DFT results

r²SCAN gives NbNi4Ga (C2/m) a nearest neighbours (Ni–Ga) of 2.52 Å, a nearest neighbours (Ni–Ni) of 2.53 Å and a nearest neighbours (Nb–Ni) of 2.56 Å.